Simulation summary

Hf₂Ni₃CuAl₂ in P3m1, (112̄0) facet, 10.2-Å-thick slab
functional: hybrid DFT (HSE06)
calculated VBM–CBM gap: 0.00 eV